Simulation summary

Formula  Space group  Method  Remark  Cell volume per atom [Å^3/atom]
TaV₂MoO₆  R3  CHGNet 0.3.0 (machine-learned potential)  doubtful: it relaxed to a cell whose proportions differ from the given one's by over 8%  12.0